First-principles data

formula, system, method, remark, result
am-InGaZnO4, "O atom (bonded to 1 In, 1 Ga and 1 Zn; to 1 In, 2 Ga and 1 Zn without the defect; 3.63 Å from the defect) at interstitial H (charge +1; as a hydroxyl; nearest metals Zn at 2.5 Å, Ga at 2.5 Å, In at 2.6 Å, Zn at 2.6 Å and In at 2.9 Å)", HSE06 on r2SCAN geometries, such values missed their lab check; a learned potential made the glass; includes a lasting rearrangement of the glass, C_Q (e²qQ/h) of ¹⁷O -3.27 MHz
In-Zn-O in the amorphous phase (In:Zn at. ratio 1:1), "O atom (neighbours In at 2.09 Å (which has 5 O), In at 2.19 Å (6 O), In at 2.28 Å (6 O), In at 2.34 Å (5 O); 2.37 Å from the defect) at an O vacancy (charge +2; the missing O was bonded to 3 In and 1 Zn; nearest metals Zn at 2.1 Å, In at 2.2 Å, In at 2.5 Å, In at 2.7 Å and Zn at 3.4 Å)", LAK on r2SCAN geometries, such values missed their lab check; a learned potential made the glass, C_Q (e²qQ/h) of ¹⁷O -3.11 MHz; η (EFG) 0.55
amorphous In-Zn oxide (In:Zn = 1:3), "O atom (bonded to 2 In and 2 Zn at 1.90 to 2.19 Å), defect-free, quenched sample 2", LAK on r2SCAN geometries, such values missed their lab check; a learned potential made the glass, C_Q (e²qQ/h) of ¹⁷O 2.45 MHz
amorphous oxide with a metal composition of In:Ga:Zn = 1:3:6, "O atom (bonded to 1 In, 1 Ga and 2 Zn; 3.42 Å from the defect) at an O vacancy holding one H (charge -1; as H on metal; the missing O was bonded to 2 Ga and 1 Zn; nearest metals Ga at 1.8 Å, Zn at 2.0 Å, Ga at 2.4 Å, Zn at 2.5 Å and Zn at 3.1 Å)", LAK on r2SCAN geometries, "such values missed their lab check; a learned potential made the glass; it may ionize in a larger cell; metals trap two of the electrons, and in HSE06 such forms are almost never as stable as charge +1", C_Q (e²qQ/h) of ¹⁷O -2.39 MHz